Q: What does DFT-r2SCAN give for H added to a regular As-As bond near the interface of Al$_{2}$O$_{3}$ on the As-terminated (001) face of GaAs (1.0 Å below the upper Al$_{2}$O$_{3}$/As-terminated GaAs(001) interface (interface 1), in the GaAs) (remark: one site in one model; not checked against measurements)?
A: The binding energy (positive if bound) relative to interstitial H 7.3 Å into the GaAs, Fermi level at mid-gap of GaAs is 1.14 eV and the H binding energy, interstitial reference 7.3 Å into the GaAs (positive = bound), n-type limit with E$_{F}$ at the GaAs CBM is 1.52 eV.